{"formula": "MnP-type nickel monosilicide", "case": "isolated Rh impurity", "xc": "r2SCAN", "remark": "it replaces Ni", "ΔH_sol at saturation [eV]": 0.07, "change in volume on solute incorporation [Å³ per solute atom]": 4.4}
{"formula": "titanium nitride (TiN)", "case": "isolated Ni impurity", "xc": "r2SCAN", "remark": "it replaces Ti", "ΔH_sol at saturation [eV]": 1.40, "change in volume on solute incorporation [Å³ per solute atom]": -0.6, "magnetic moment of the solute atom [μ_B]": 1.4}
{"formula": "ZrPdCuSi2", "sg": "I-4m2", "case": "isolated Ta impurity", "xc": "r2SCAN", "remark": "it replaces Zr", "ΔH_sol at saturation [eV]": 1.10, "change in volume on solute incorporation [Å³ per solute atom]": -4.8}
{"formula": "Ti3Sb", "sg": "Pm-3n", "case": "isolated P impurity", "xc": "r2SCAN", "remark": "it replaces Sb", "ΔH_sol at saturation [eV]": 1.63, "change in volume on solute incorporation [Å³ per solute atom]": -11.3}
{"formula": "Ir3Se8", "sg": "R-3", "case": "dilute Cu solute", "xc": "r2SCAN", "remark": "it replaces Ir", "ΔH_sol at saturation [eV]": -0.30, "change in volume on solute incorporation [Å³ per solute atom]": 0.9}
{"formula": "Ni3PtSi4", "sg": "P2_1/m", "case": "dilute B replacing Si (B_Si)", "xc": "r2SCAN", "ΔH_sol at saturation [eV]": 0.95, "change in volume on solute incorporation [Å³ per solute atom]": -6.8}
{"formula": "Sc6In2O", "sg": "Fm-3m", "case": "isolated Co impurity", "xc": "r2SCAN", "remark": "it replaces In", "ΔH_sol at saturation [eV]": 0.88, "change in volume on solute incorporation [Å³ per solute atom]": -9.6, "magnetic moment of the solute atom [μ_B]": -1.9}
{"formula": "NiCu7", "sg": "Fm-3m", "case": "isolated Ga impurity", "xc": "r2SCAN", "remark": "it replaces Cu", "ΔH_sol at saturation [eV]": 0.40, "change in volume on solute incorporation [Å³ per solute atom]": 2.5}
{"formula": "Ti7TaN8", "sg": "Fm-3m", "case": "isolated Zr impurity", "xc": "r2SCAN", "remark": "it replaces Ta", "ΔH_sol at saturation [eV]": 0.05, "change in volume on solute incorporation [Å³ per solute atom]": 2.9}
{"formula": "NiSi2", "sg": "Fm-3m", "case": "dilute Ge solute", "xc": "r2SCAN", "remark": "it replaces Si", "ΔH_sol at saturation [eV]": 0.44, "change in volume on solute incorporation [Å³ per solute atom]": 3.5}
{"formula": "epsilon-Ag3Sn", "case": "isolated Sb impurity", "xc": "r2SCAN", "remark": "it replaces Sn", "ΔH_sol at saturation [eV]": 0.14, "change in volume on solute incorporation [Å³ per solute atom]": 2.5}
{"formula": "hafnium dodecaboride (HfB12)", "sg": "Fm-3m", "case": "isolated Si impurity", "xc": "r2SCAN", "remark": "it replaces B", "ΔH_sol at saturation [eV]": 1.99, "change in volume on solute incorporation [Å³ per solute atom]": 8.4}
{"formula": "Ti6C2O", "sg": "P4_2/mnm", "case": "isolated Cu impurity", "xc": "r2SCAN", "remark": "it replaces Ti", "ΔH_sol at saturation [eV]": 2.70, "change in volume on solute incorporation [Å³ per solute atom]": -1.0}
{"formula": "B2 nickel monoaluminide", "case": "isolated Si impurity", "xc": "r2SCAN", "remark": "it replaces Al", "ΔH_sol at saturation [eV]": 0.02, "change in volume on solute incorporation [Å³ per solute atom]": -2.1}
{"formula": "transjordanite (dinickel phosphide)", "case": "isolated Cu impurity", "xc": "r2SCAN", "remark": "it replaces P", "ΔH_sol at saturation [eV]": 0.29, "change in volume on solute incorporation [Å³ per solute atom]": 0.2}
{"formula": "TiVMn2", "sg": "P4/mmm", "case": "dilute Au solute", "xc": "r2SCAN", "remark": "it replaces Ti", "ΔH_sol at saturation [eV]": 0.46, "change in volume on solute incorporation [Å³ per solute atom]": 21.5, "magnetic moment of the solute atom [μ_B]": 0.1}
{"formula": "Ni4Ge3Si", "sg": "P21/m", "case": "dilute Rh solute", "xc": "r2SCAN", "remark": "it replaces Ni", "ΔH_sol at saturation [eV]": -0.08, "change in volume on solute incorporation [Å³ per solute atom]": 3.8}
{"formula": "C49-titanium disilicide", "case": "isolated Ru impurity", "xc": "r2SCAN", "remark": "it replaces Si", "ΔH_sol at saturation [eV]": 1.66, "change in volume on solute incorporation [Å³ per solute atom]": 2.6}
{"formula": "EuCo2As2", "sg": "I4/mmm", "case": "isolated Bi impurity", "xc": "r2SCAN", "remark": "it replaces Eu", "ΔH_sol at saturation [eV]": 1.13, "change in volume on solute incorporation [Å³ per solute atom]": 4.0}
{"formula": "ThCr2Si2-type SmIr2Si2", "case": "isolated As impurity", "xc": "r2SCAN", "remark": "it replaces Si", "ΔH_sol at saturation [eV]": 0.88, "change in volume on solute incorporation [Å³ per solute atom]": 1.7}
{"formula": "Ca5Ir3O12", "sg": "P-62m", "case": "dilute Co solute", "xc": "r2SCAN", "remark": "it replaces Ir", "ΔH_sol at saturation [eV]": 0.44, "change in volume on solute incorporation [Å³ per solute atom]": -5.1, "magnetic moment of the solute atom [μ_B]": 0.7}
{"formula": "La2Ni2In", "sg": "Pbam", "case": "dilute Si solute", "xc": "r2SCAN", "remark": "it replaces Ni", "ΔH_sol at saturation [eV]": 0.60, "change in volume on solute incorporation [Å³ per solute atom]": 8.5}
{"formula": "Nb3GaC", "sg": "Cmcm", "case": "isolated Al impurity", "xc": "r2SCAN", "remark": "it replaces Ga", "ΔH_sol at saturation [eV]": 0.05, "change in volume on solute incorporation [Å³ per solute atom]": 0.6}
{"formula": "MoN", "sg": "P63/mmc", "case": "dilute B solute on N's site", "xc": "r2SCAN", "ΔH_sol at saturation [eV]": 0.69, "change in volume on solute incorporation [Å³ per solute atom]": 1.9}